DFT results

With r2SCAN+rVV10//rev-vdW-DF2, we obtain for the splitting of surface-bound AlH(CH₃)₂ into surface-bound Al(CH₃)₂ and H on the Al/Sc-terminated (111) face of Al₃Sc already carrying 4.3 N(CH₃)₂ adsorbates per square nanometer (slab cell with a surface area of 1.16 nm²) (remark: the same calculation in rev-vdW-DF2 missed its lab check on clean surfaces' barriers; it binds differently on the clean surface) a transition-state destabilisation relative to the clean surface, both energies referenced to the gas (positive = less stable) of 0.28 eV. With rev-vdW-DF2, we obtain for the elementary step CH₃OH* → CH₂OH* + H* on EtCp-covered Mo(110) (2.3 EtCp nm⁻²) (slab cell with a surface area of 1.75 nm²) (remark: this method missed its lab check on clean surfaces' barriers; it binds differently on the clean surface; the clean surface's cell may differ in width) a transition-state destabilisation relative to the clean surface, both energies referenced to the gas (positive = less stable) of 0.42 eV. Calculations on the elementary step CH₃CH₂I* → CH₂CH₂I* + H* over Ru(0001) in the presence of 1.3 adsorbed PhEt molecules per nm² (1.59 nm² cell, PhEt: ethylbenzene) with RPBE//rev-vdW-DF2 (remark: a reactant or product has no intact minimum; the clean surface's cell may differ in width; the clean surface's value is doubtful; further bonds break past the saddle) yield a transition-state destabilisation relative to the clean surface, both energies referenced to the gas (positive = less stable) of 0.35 eV. With rev-vdW-DF2, we obtain for the reaction Co(iPr-amd)2* → Co(CH3CH(CH3)NC(CH3)NC(CH3)CH3)(iPr-amd)* + H* on Co/Si-terminated CoSi(100) precovered with 5.1 Cl per nm² (1.56 nm² cell, iPr-amd: N,N'-diisopropylacetamidinate) (remark: this method missed its lab check on clean surfaces' barriers; it binds differently on the clean surface) a transition-state destabilisation relative to the clean surface, both energies referenced to the gas (positive = less stable) of 2.92 eV. Calculations on the reaction Co(acac)3* → Co(CH3C(O)CHC(CH2)O)(acac)2* + H* on Si-terminated CoSi2(111) precovered with 2.0 N(CH3)2 per nm² (1.49 nm² cell, acac: acetylacetonate) with r2SCAN+rVV10//rev-vdW-DF2 (remark: the same calculation in rev-vdW-DF2 missed its lab check on clean surfaces' barriers; it binds differently on the clean surface) yield a transition-state destabilisation relative to the clean surface, both energies referenced to the gas (positive = less stable) of 0.71 eV. With r2SCAN+rVV10//rev-vdW-DF2, we obtain for the reaction Ru(chd)(CO)3* → Ru(CO)3* + chd* on Al-terminated RuAl(100) precovered with 22.3 Ru per nm² (1.61 nm² cell, chd: 1,3-cyclohexadiene) (remark: the same calculation in rev-vdW-DF2 missed its lab check on clean surfaces' barriers; the barrier may be too high, as the path starts above the reactants' lowest state; may include the slab's own magnetism; the program warned about an electronic state; the search may have missed a lower arrangement of the layer; the clean surface's value is doubtful; it binds differently on the clean surface) a transition-state destabilisation relative to the clean surface, both energies referenced to the gas (positive = less stable) of -4.69 eV. With RPBE//rev-vdW-DF2, we obtain for Si₂H₆_ads + Br_ads → SiH₃SiH₂_ads + HBr_ads on the Si-terminated tetragonal WSi₂(112) surface pre-covered by 6.4 bromine atoms per square nanometre (slab cell with a surface area of 1.24 nm²) (remark: the layer has a lower arrangement that the search missed; the surface itself rearranges; the layer rearranges into a higher form than its reference, and a lower one may exist) a transition-state destabilisation relative to the clean surface, both energies referenced to the gas (positive = less stable) of 2.30 eV. With r2SCAN+rVV10//rev-vdW-DF2, we obtain for the reaction RhCl(CO)* → RhCl* + CO* on Si-terminated MnP-type RhSi(011) (axes b < a < c) precovered with 3.8 Cl per nm² (slab cell with a surface area of 1.58 nm²) (remark: the same calculation in rev-vdW-DF2 missed its lab check on clean surfaces' barriers; the barrier may be too high, as the path starts above the reactants' lowest state; the saddle has no imaginary mode on a rigid slab; the clean surface was searched harder than the layer) a transition-state destabilisation relative to the clean surface, both energies referenced to the gas (positive = less stable) of 0.26 eV. Calculations on the breakup of surface-bound CHC into adsorbed CH and a C adatom on the (111) face of iridium already carrying 5.8 nitrogen atoms per square nanometer (slab cell with a surface area of 1.03 nm²) with optB88-vdW//rev-vdW-DF2 (remark: the same calculation in rev-vdW-DF2 missed its lab check on clean surfaces' barriers; the clean surface's value is doubtful) yield a transition-state destabilisation relative to the clean surface, both energies referenced to the gas (positive = less stable) of 1.64 eV. Calculations on Si₂Cl₆* dissociation to 2 SiCl₃* on the Si termination of TaSi₂(101̄2), precovered with 5.2 I per nm² (slab cell with a surface area of 1.53 nm²) with optB88-vdW//rev-vdW-DF2 (remark: the same calculation in rev-vdW-DF2 missed its lab check on clean surfaces' barriers; only an estimate, as no saddle converged; it binds differently on the clean surface) yield a transition-state destabilisation relative to the clean surface, both energies referenced to the gas (positive = less stable) of 1.42 eV. With RPBE//rev-vdW-DF2, we obtain for the reaction Rh(CH3C(O)CHC(CH2)O)(acac)2* → Rh(acac)2* + CH3C(O)CHC(CH2)O* on Rh(111) precovered with 23.5 B per nm² (1.57 nm² cell, acac: acetylacetonate) (remark: the layer has a lower arrangement that the search missed; the surface itself rearranges; counts from the reactant's rearranged layer; the search may have missed a lower arrangement of the layer; it binds differently on the clean surface; the clean surface's cell may differ in width) a transition-state destabilisation relative to the clean surface, both energies referenced to the gas (positive = less stable) of -2.99 eV. Calculations on the reaction Ni(CH2CHCH2)(Cp)* → Ni(CH2CHCH2)* + (Cp)* on Si-terminated NiSi2(111) precovered with 2.6 N(CH3)2 per nm² (slab cell with a surface area of 1.15 nm²) with optB88-vdW//rev-vdW-DF2 (remark: the same calculation in rev-vdW-DF2 missed its lab check on clean surfaces' barriers; the clean surface's value is doubtful; it binds differently on the clean surface) yield a transition-state destabilisation relative to the clean surface, both energies referenced to the gas (positive = less stable) of 0.52 eV.